Calculated properties

RPBE//rev-vdW-DF2 gives the reaction SiN(CH3)2* + H* → HN(CH3)2* + Si* on Si/Ti-terminated Ti5Si3(0001) (remark: the program warned about an electronic state; the saddle is only one stage's, and another may be higher; a much lower path may exist; DFT didn't follow the whole path) an Ea relative to separately adsorbed reactants of 2.33 eV.